Calculations on a B_Si substitutional defect at the Σ5 (210)[001] symmetric tilt GB in NiSi2 (fluorite) (solute coverage of one atom per 1.30 nm²) with RPBE (remark: not checked against measurements; the solute relaxes over 1 Å off that site) yield an E_seg at the most stable segregation site, relative to a substitutional site in bulk NiSi2 (negative if bound) of -1.10 eV.